DFT results

InNi₂Lu₂ [Cmmm], cell chosen so that a < b | PBEsol + Boltzmann transport (remark: the same calculation in r2SCAN missed its lab check) | phonon-limited electrical resistivity along a at 673 K 24.3 μΩ·cm | ρb(673 K), phonon-limited 75.6 μΩ·cm | phonon-limited electrical resistivity along c at 673 K 30.3 μΩ·cm | ρph,avg at 673 K (average over directions) 34.3 μΩ·cm